Computed values

Crystal; Space group; Case; Method; Result; expt.
BaPbLa2Ga2O8; P2_1; temperature: 300; Boltzmann equation in the hybrid HSE06; "mean phonon thermal conductivity at 300 K from Boltzmann transport with the HSE06 hybrid functional 1.16 W/(m·K); smallest eigenvalue of κ_lat (HSE06, phonon BTE, T = 300 K) 1.06 W/(m·K); HSE06 Boltzmann-transport lattice thermal conductivity anisotropy (highest/lowest direction) at 300 K 1.15; mean phonon Γ/ω (HSE06, 300 K) 4.5 %; wave-like tunneling fraction of κ_L at 300 K from the Boltzmann transport equation with HSE06 38.37 %"; -
wurtzite cadmium sulphide; -; temperature: 300; Boltzmann equation in the hybrid HSE06; "mean phonon thermal conductivity at 300 K from Boltzmann transport with the HSE06 hybrid functional 16.74 W/(m·K); smallest eigenvalue of κ_lat (HSE06, phonon BTE, T = 300 K) 16.23 W/(m·K); HSE06 Boltzmann-transport lattice thermal conductivity anisotropy (highest/lowest direction) at 300 K 1.09; mean relative phonon linewidth at 300 K (BTE, HSE06) 0.67 %; wave-like tunneling fraction of κ_L at 300 K from the Boltzmann transport equation with HSE06 0.22 %"; thermal conductivity = 0.2 W/(cm K) (300 K)
PbTe2; Pa-3; temperature: 300; Boltzmann equation in the hybrid HSE06; "mean phonon thermal conductivity at 300 K from Boltzmann transport with the HSE06 hybrid functional 0.46 W/(m·K); smallest eigenvalue of κ_lat (HSE06, phonon BTE, T = 300 K) 0.46 W/(m·K); HSE06 Boltzmann-transport lattice thermal conductivity anisotropy (highest/lowest direction) at 300 K 1.00; mean relative phonon linewidth at 300 K (BTE, HSE06) 6.59 %"; -
monoclinic lanthanum dititanate; -; temperature: 300; Boltzmann equation in the hybrid HSE06; "mean phonon thermal conductivity at 300 K from Boltzmann transport with the HSE06 hybrid functional 1.80 W/(m·K); smallest eigenvalue of κ_lat (HSE06, phonon BTE, T = 300 K) 1.09 W/(m·K); HSE06 Boltzmann-transport lattice thermal conductivity anisotropy (highest/lowest direction) at 300 K 2.13; mean relative phonon linewidth at 300 K (BTE, HSE06) 3.65 %; wave-like tunneling fraction of κ_L at 300 K from the Boltzmann transport equation with HSE06 47.55 %"; -